Computed values

Compound, Symmetry, System, Functional, Remark, Result
additional H atom in a-Ta50Si20N30, -, "in one cell, at the highest saddle of the easiest endless path, with nearby atoms Si 1.88, Ta 1.91, Ta 2.35 Å away", r2SCAN meta-GGA, a learned potential made the glass, "imaginary vibrational frequency of H in the fixed host, lowest of three modes 796 cm⁻¹; H local vibrational mode (LVM) frequency (middle of three, fixed host) 737 cm⁻¹; highest of the three H vibrational frequencies with host atoms fixed 1474 cm⁻¹"
"S-doped AlN (P63mc, 1.39% of N sites substituted, 6.7×10²⁰ cm⁻³)", -, "periodic array of neutral dopants, at the undoped r2SCAN lattice, a competing form, site symmetry 3m", r2SCAN meta-GGA, not checked against measurements, energy relative to the preferred form with site symmetry m 0.46 eV; avg. NN bond length at the S atom 2.237 Å; shortest nearest-neighbour bond length at the sulfur atom 2.231 Å; max. S NN distance 2.254 Å; off-centre displacement of sulfur 0.01 Å; spin magnetic moment per dopant atom 0.70 Bohr magnetons
HfO2 (hafnium oxide), "Pca21, no. 29", "F_O–Mg_Hf pair, charge 0, spin 1/2, on the O site with 3 Hf at a mean 2.10 Å, about C1 symmetry, nucleus: O with 3 Hf at 2.05 to 2.14 Å, 2.76 Å from the atom with the most spin", HSE06 hybrid DFT, this charge is never the stable one; the electron may be partly the host's own, Np↑ − Np↓ in the atom's PAW sphere 0.021 electrons
CH4(ads) on bare α-phase Al2O3(1-102), -, "undissociated, 0.82 molecules/nm²", r2SCAN+rVV10, -, distortion energy of the surface on adsorption 0.03 eV; energy cost of distorting the adsorbate from its free geometry to its adsorbed geometry 0.02 eV; interaction energy of adsorbate and substrate frozen in their adsorbed geometries -0.36 eV; nonlocal dispersion component of E_ads -0.14 eV; ΔZPE of adsorption 0.05 eV; highest-frequency harmonic mode of the adsorbate 3159 cm⁻¹